Computed values

B6Er2Ni3 (Cmmm) was studied in DFT-r2SCAN, where its density equals 8.47 g/cm³, its energy above competing phases equals -13 meV/atom and its states at Fermi level equals 0.33 per eV per atom.
Fe3O8Pa (Cmmm) was studied in r²SCAN+U (remark: the magnetic order is undecided), where its largest atomic moment equals 3.91 μB, its magnetisation equals 0.25 T and its lead of parallel spins over the best other order equals -84 meV per magnetic atom.
ordered HgSnSb1.5P0.5 (C2) was studied in Boltzmann equation in r²SCAN+rVV10 (remark: without scattering by electrons; metallic, and in good metals electrons carry most of the heat; the lattice part leaves out scattering by electrons, so may be too high), where its ratio of the best direction's lattice thermal conductivity to the worst's at 300 K by the Boltzmann equation in r2SCAN equals 1.17, its lattice thermal conductivity in its worst direction at 300 K by the Boltzmann equation in r2SCAN equals 0.65 W/(m K) and its mean lattice thermal conductivity in r2SCAN with dispersion forces at 300 K equals 0.718 W/(m K).
Within DFT-r2SCAN, GeMn3N (I4/mcm) is found to have a volume of 13 Å³ per atom.